Calculated properties

Mo₃TiSe₂Te₆ in P3m1, neutral Se vacancy (VSe) (next to 3 Mo), 36-atom supercell | r2SCAN+rVV10 | average displacement of first-nearest-neighbor atoms away from the defect site 0.336 Å | greatest distance moved by any host atom 0.529 Å